Computed values

r2SCAN+D3(BJ) gives tetragonal K3VO8 [#121] a relative permittivity ε_r (electronic contribution, averaged over directions) of 2.841 and a long-wavelength refractive index n_∞ averaged over polarisation directions of 1.686. DFT-PBEsol gives tetragonal Ag4TiTe4 [#121] ((110) plane strained biaxially by -1.5%) (remark: doubtful) a relative permittivity ε_r (electronic contribution, averaged over directions) of 11.29 and a long-wavelength refractive index n_∞ averaged over polarisation directions of 3.360. DFT-PBEsol gives tetragonal CsPbBr3 [#140] ((110) plane strained biaxially by +1.6%) a relative permittivity ε_r (electronic contribution, averaged over directions) of 4.540 and a long-wavelength refractive index n_∞ averaged over polarisation directions of 2.131. DFT-PBEsol predicts that monoclinic Na3AgBr3I [#8] has a relative permittivity ε_r (electronic contribution, averaged over directions) of 2.863 and a long-wavelength refractive index n_∞ averaged over polarisation directions of 1.692. DFT-r2SCAN gives monoclinic K2CaI2Br2 [#8] a relative permittivity ε_r (electronic contribution, averaged over directions) of 2.961 and a long-wavelength refractive index n_∞ averaged over polarisation directions of 1.721. DFT-r2SCAN predicts that HfTi2SiC4 [P3m1] (remark: doubtful) has a relative permittivity ε_r (electronic contribution, averaged over directions) of 14.18 and a long-wavelength refractive index n_∞ averaged over polarisation directions of 3.766. DFT-PBEsol gives ZnGa2Se3Te [P1] (remark: doubtful) a relative permittivity ε_r (electronic contribution, averaged over directions) of 8.839 and a long-wavelength refractive index n_∞ averaged over polarisation directions of 2.973. r2SCAN+D4 predicts that orthorhombic MgCdZnSe3 [#44] has a relative permittivity ε_r (electronic contribution, averaged over directions) of 5.593 and a long-wavelength refractive index n_∞ averaged over polarisation directions of 2.365. DFT-r2SCAN gives monoclinic CsKAuP [#11] (pressure: 2 GPa) (remark: doubtful) a relative permittivity ε_r (electronic contribution, averaged over directions) of 6.565 and a long-wavelength refractive index n_∞ averaged over polarisation directions of 2.562. r2SCAN+D3(BJ)-ATM gives monoclinic YCuSe2 [#12] a relative permittivity ε_r (electronic contribution, averaged over directions) of 8.200 and a long-wavelength refractive index n_∞ averaged over polarisation directions of 2.864. GAM predicts that monoclinic AgCNS [#15] ([010], [100] shear strain component = +1.5%) has a relative permittivity ε_r (electronic contribution, averaged over directions) of 4.323 and a long-wavelength refractive index n_∞ averaged over polarisation directions of 2.079. DFT-r2SCAN predicts that MgIn2SnN4 [I-42m] (on the lattice of MgGa2SnN4) (remark: doubtful) has a relative permittivity ε_r (electronic contribution, averaged over directions) of 5.971 and a long-wavelength refractive index n_∞ averaged over polarisation directions of 2.444.